[LAK on r2SCAN geometries] non-crystalline Ga-Zn oxide of metal composition Ga:Zn = 1:2, Ga atom (bonded to 4 O; 3.04 Å from the defect) at an O vacancy holding one H (charge -1; as H on metal; the missing O was bonded to 1 Ga and 2 Zn; nearest metals Zn at 1.5 Å, Ga at 1.6 Å, Zn at 1.9 Å, Ga at 3.2 Å and Zn at 3.2 Å) (remark: such values missed their lab check; a learned potential made the glass; metals trap two of the electrons, and in HSE06 such forms are almost never as stable as charge +1): NQCC C_Q for Ga-71 = 11.5 MHz
[PBEsol on rescaled r2SCAN geometries] Mo in Im-3m, no. 229, freestanding 4.91-nm-thick (110)-oriented thin film, 22-layer slab (remark: this method missed its lab check on elements' work functions): WF = 4.67 eV
[DFT-r2SCAN] non-crystalline Ga-Zn oxide of metal composition Ga:Zn = 2:1, O atom (bonded to 2 Ga and 1 Zn at 1.79 to 1.98 Å), quenched structure 7, no defects (remark: such values missed their lab check; a learned potential made the glass): ¹⁷O quadrupole coupling constant (C_Q) = 5.77 MHz, EFG asymmetry parameter η = 0.88
[DFT-r2SCAN] Ru in P63/mmc, cleavage through a sheet of Os on Ru sites in the (0001) plane, 3.95 Os per nm² or 1 per 4 primitive cells of the plane, neutral cell, cut between atomic planes 2.13 Å apart, with Os in the crystal before cleaving (remark: estimated from the stress that remains): dilation normal to the plane of the sheet = 0.02 Å
[HSE06 (partly with r2SCAN force constants) + T-matrix and Boltzmann transport] zinc-blende ZnTe, tellurium-site tin (Sn_Te), defect charge -2, concentration 1e20 cm⁻³, carrier-phonon scattering not included (remark: the same calculation in r2SCAN missed its lab check on dopants that give free carriers; the defect's scattering is probably a little low; the change in the bonds probably reaches beyond the atoms calculated): ⟨τph-def⁻¹⟩ at 0.5 THz (IFC perturbation only) = 0.078 ns⁻¹, ⟨τph-def⁻¹⟩ at 1 THz (IFC perturbation only) = 3.4 ns⁻¹, ⟨τph-def⁻¹⟩ at 1.5 THz (IFC perturbation only) = 83 ns⁻¹, ⟨τph-def⁻¹⟩ at 2 THz (IFC perturbation only) = 56 ns⁻¹
[DFT-r2SCAN] amorphous In-Ga-Zn oxide (In:Ga:Zn = 2:3:1), O atom (bonded to 3 In and 1 Zn; 2.91 Å from the defect) at interstitial H (charge -1; as H on metal; nearest metals In at 1.9 Å, In at 2.0 Å, Ga at 2.7 Å, In at 3.1 Å and Zn at 3.2 Å) (remark: not checked against measurements; a learned potential made the glass; usually not the lowest form at this charge; includes a lasting rearrangement of the glass; without the cell's charged background, about 0.2 eV higher per unit of positive charge; with the core hole its sign may differ): initial-state ΔBE(O 1s) vs. the O mean in the defect-free film = -0.06 eV, O 1s BE shift (initial state only, same atom, defective minus pristine) = -0.13 eV
[DFT-r2SCAN] non-crystalline In-Zn oxide of metal composition In:Zn = 2:1, O atom (bonded to 2 In and 2 Zn; 3.96 Å from the defect) at an O vacancy (charge +2; the missing O was bonded to 3 In and 1 Zn; nearest metals In at 2.3 Å, Zn at 2.4 Å, In at 2.7 Å, In at 2.8 Å and In at 3.0 Å) (remark: such values missed their lab check; a learned potential made the glass; includes a lasting rearrangement of the glass): ¹⁷O quadrupole coupling constant (C_Q) = -3.97 MHz, EFG asymmetry parameter η = 0.25
[PBEsol on r2SCAN geometries] Al2 Au1 in Fm-3m, no. 225, gold-site rhenium (Re_Au) (remark: not checked against measurements): dissolution energy of Re with elemental bulk Re and Au as reference states = 2.23 eV
[HISS] defect complex of N_O and F near the interface of amorphous Al2O3 on amorphous InGaZnO4, depth in a-InGaZnO4 = 6.5 Å, relative to interface 1 (remark: one site in one model; shallow levels aren't counted; includes a wider rearrangement of the stack; its depth differs with its charge): equilibrium trap charge state with EF at Ev of a-InGaZnO4 = 6 e
[DFT-r2SCAN] 2H-MoS2, carbon–chlorine defect pair (C_S–Cl_S), 2H polytype, at the measured lattice, charge +1, C3v symmetry, local vibrational mode: the highest of 2: harmonic wavenumber = 639 1/cm, harmonic vibrational wavenumber after ¹²C → ¹³C isotopic substitution of the defect's C = 617 1/cm
[LAK on r2SCAN geometries] a-InGaZnO (In:Ga:Zn = 5:1:6), In atom (bonded to 6 O; 3.38 Å from the defect) at an O vacancy holding one H (charge +1; as H on metal; the missing O was bonded to 2 In and 2 Zn; nearest metals In at 1.8 Å, In at 2.1 Å, Zn at 2.4 Å, Zn at 2.7 Å and Zn at 2.9 Å) (remark: such values missed their lab check, which had only other elements; a learned potential made the glass; includes a lasting rearrangement of the glass; the sign means little, as η is near 1): ¹¹⁵In quadrupolar coupling constant C_Q = -109 MHz
[ωB97M-V/SMD//B3LYP-D4 with no outer waters and a literature proton hydration energy] dissociation of [Pd(C2H3O2)(H2O)3]⁺ into [Pd(C2H3O2)(OH)(H2O)2] and H⁺ in aqueous solution, ligand, in any protonation state: acetate (remark: this method missed its lab check; the method's mean absolute error on like measurements is 4.1 log units): pKa (25 °C) = 1.6, standard Gibbs free energy of reaction at 25 °C = 9.4 kJ mol⁻¹
[TASK] O vacancy near the interface between monoclinic HfO2(001) and amorphous SiO2, HfO2 on top, depth in a-SiO2 = 6.2 Å, relative to interface 1 (remark: one site in one model; one charge is only metastable; includes a wider rearrangement of the stack; the same calculation in HSE06 missed its lab check): defect level (+2/+1) measured from the valence band edge of monoclinic HfO2 = 6.56 eV
[r2SCAN+rVV10] clean AlN(000-1)-2×2 with Al adatoms, reaction Zn(C2H5)2(g) → ZnC2H5* + C2H5* (dissociative adsorption; ZnC2H5 goes to the N rest atom and C2H5 to the Al adatom) at an adatom and the nearest rest atom (bare Al and bare N), 1.00 nm² cell: d(Zn-N) of the new bond, product = 1.87 Å, d(C-Al) of the new bond, product = 1.96 Å
[r2SCAN on HSE06 geometries] bixbyite Y2O3, yttrium-site bismuth (Bi_Y), charge -1, spin 1/2, on the Y site with 6 O at a mean 2.28 Å, about C3 symmetry, nucleus: O with 3 Y at 2.20 to 2.30 Å and 1 Bi at 2.37 Å, 2.37 Å from the atom with the most spin, mean of 3 alike (remark: this charge is never the stable one): ¹⁷O CQ = -2.23 MHz, spin density integrated over the atom's Voronoi cell = 0.059 electrons
[PBEsol ΔSCF on r2SCAN+rVV10 geometries] adsorbate-free Si(100) with buckled Si-Si dimers in a p(2×2) arrangement, N atom (bonded to 2 C and Hf, and to Si of the surface; one of 2 alike) of intact adsorbed Hf(NEtMe)4, areal coverage of 0.42 per square nanometer (remark: its lab check passed, but had no case like this): N 1s core-level binding energy (CLBE, from the surface's pre-adsorption vacuum level, aligned to one measured peak) = 404.29 eV
[r2SCAN+rVV10] sphalerite-type AlN with Mg and Mo occupying 37.5% and 12.5% of the cation sublattice, respectively, zero stress, one Al24Mg18Mo6N48 special quasirandom structure (SQS) (remark: not checked against measurements): lattice parameter a = 4.537 Å
[r2SCAN molecular dynamics] fluorinated α-Al2O3(0001), with 15.3 bridging F per nm², then modified (O replaced by 2 F: 1.5 per nm²), recoil ejection of AlF2 from the surface, single trajectory, recoil energy 11.42 eV, whole AlF2 group kicked along the outward surface normal, 3 Al–F bonds to the surface, group's Al atom 1.10 Å below the topmost atom, 1.37 nm² cell, 0 K: potential energy change at 94.11 fs = 8.62 eV
[DFT-HSE06] (V_O + F) complex near the SiO2/Si0.75Ge0.25(001) interface with Si0.75Ge0.25 coherently strained to Si, depth in a-SiO2 = 0.4 Å, relative to interface 1 (remark: one site in one model; its depth differs with its charge; this method missed its lab check): 29Si isotropic hyperfine interaction at the main spin-bearing atom, charge state 0 = -481.1 MHz
[r2SCAN+rVV10] lithium- and scandium-codoped wurtzite ZnO, with 4.17% and 4.17% of cation sites occupied, respectively, zero stress, one Zn44Li2Sc2O48 SQS supercell, coherent switching path through the planar layered-hexagonal structure: mean anion displacement relative to the cations = 1.227 Å, average effective charge carried by an anion during switching = -2.00 e
[ωB97X-D3(BJ)] the gas-phase ligand exchange TaH2F3 + BH3 → TaH3F2 + BH2F: Ta–H internuclear separation for the new bond in the first-listed product = 1.73 Å, Mayer bond order between the newly bonded Ta and H atoms in the first product = 0.96, Hirshfeld atomic charge of tantalum in product 1 = 0.73 e, length of the new boron–fluorine bond in the second reaction product = 1.32 Å, Mayer bond order of the new B-F bond in the second product = 1.21, Hirshfeld atomic charge of B in the second reaction product = 0.26 e
[rev-vdW-DF2//r2SCAN+rVV10] (110) CuCl, reaction Cu(PMe3)* + PMe3(g) → Cu(PMe3)2* at a top Cu atom (originally bonded to 3 Cl), 1.60 nm² surface cell (remark: not checked against measurements; a state may be metastable; the whole slab distorted, so it may not be the real surface): reaction energy of the ligand uptake step = -0.94 eV
[DD-RSH-CAM] Al3 Ga1 P4 in P-43m, no. 215, gallium-site rhodium (Rh_Ga), ordered alloy (remark: a charge may not be stable): maximum stable charge state = 2 e, minimum stable charge state = -2 e
[PBEsol + Kubo-Greenwood] Rh in Fm-3m, randomly placed Zr atoms on Rh sites, 5.8 per 100 lattice sites, atoms at rest, averaged over directions: residual resistivity ρ0 = 17.0 μΩ·cm, specific residual resistivity of the defects ρ0/c = 2.9 μΩ cm per % of sites
[DFT-HSE06] bixbyite In2O3, nitrogen–zinc defect pair (N_O–Zn_In), charge +1, spin 1/2, on the In site with 6 O at a mean 2.19 Å, about C1 symmetry, nucleus: Zn with 5 O at 2.02 to 2.15 Å, part of the defect, 2.34 Å from the atom with the most spin (remark: the isotropic part lacks core polarization): ⁶⁷Zn A-tensor principal value closest to zero = -20.4 MHz, ⁶⁷Zn principal hyperfine coupling constant (intermediate in magnitude) = -23.3 MHz, ⁶⁷Zn HFC tensor eigenvalue of greatest magnitude = -27.6 MHz
[HSE06 on r2SCAN geometries] a-InGaZnO (In:Ga:Zn = 1:3:6), O atom (neighbours Ga at 1.94 Å (which has 4 O), Zn at 2.00 Å (5 O), Zn at 2.03 Å (4 O), In at 2.17 Å (5 O); 2.52 Å from the defect) at an O vacancy (charge +2; the missing O was bonded to 1 In, 1 Ga and 2 Zn; nearest metals Ga at 2.2 Å, Zn at 2.2 Å, Zn at 2.3 Å, In at 2.5 Å and Zn at 2.9 Å) (remark: such values missed their lab check; a learned potential made the glass): ¹⁷O quadrupole coupling constant (C_Q) = 3.47 MHz, EFG asymmetry parameter η = 0.43
[r2SCAN ΔSCF on r2SCAN+rVV10 geometries] clean m-ZrO2(-111), N atom (bonded to N and O) of intact adsorbed N2O, areal coverage of 0.75 per square nanometer (remark: not checked against measurements; less sure, as electrons probably drifted into a level that the hole pulls down): core-level N 1s binding-energy shift (relative to N bonded to N and O in gaseous N2O) = -1.34 eV, final-state (screening) part of the N 1s shift (relative to N bonded to N and O in gaseous N2O) = -2.03 eV
[LAK on r2SCAN geometries] a-InGaZnO4 at a low density of 4.75 g/cm³, O atom (bonded to 1 Ga and 2 Zn; 3.34 Å from the defect) at interstitial H (charge -1; as a hydroxyl; nearest metals In at 2.5 Å, Zn at 2.7 Å, Zn at 2.7 Å, In at 3.6 Å and Ga at 3.6 Å) (remark: such values missed their lab check; a learned potential made the glass; metals trap two of the electrons, and in HSE06 such forms are almost never as stable as charge +1): ¹⁷O quadrupole coupling constant (C_Q) = -3.82 MHz
[rev-vdW-DF2] clean rutile TiO2(110) slab, ordered monolayer of the sulfonic acid C8H18O3S (R-SO3H → RSO3* + H*, R = octyl, H* on a surface anion), molecules packed at 3.49 per nm², 2 to a cell (remark: this kind of calculation missed its lab check; sensitive to the slab's thickness; such changes were mostly too negative): work function shift ΔΦ on coating (vacuum-level step, excluding band bending) = -0.59 eV
[PBEsol on HSE06 geometries] zinc-blende GaAs in F-43m, no. 216, arsenic-site tin (Sn_As), charge 0, spin 1/2, about C1 symmetry, nucleus: Sn with 4 Ga at 2.54 to 2.65 Å, part of the defect and with the most spin (remark: probably depends on the cell's size; sensitive to the k-mesh): spin density integrated over the atom's Voronoi cell = 0.133 electrons
[r2SCAN on HSE06 geometries] HfZrO4 in Pc, Al on Hf's site next to W on Hf's site, polar orthorhombic phase, Hf and Zr in alternate (001) planes, charge -2, spin 3/2, about C1 symmetry, nucleus: O with 2 Zr at 2.01 to 2.14 Å and 1 W at 2.07 Å, 2.07 Å from the atom with the most spin: spin density integrated over the atom's Voronoi cell = 0.106 electrons
[r2SCAN on r2SCAN+rVV10 geometries] clean InP(110) surface, surface P atom (bonded to H and 3 In; 0.4 Å below the adsorbate-free surface's top heavy atom) beside the adsorbed product of the step NH3 → NH2* + H* (NH3 dissociates at a bond to H), areal coverage of 0.68 per square nanometer (remark: the product may have lower forms): Bader effective charge of phosphorus in the ground state = -0.17 e, q_Bader(P) with the core hole (hole charge included) = -0.52 e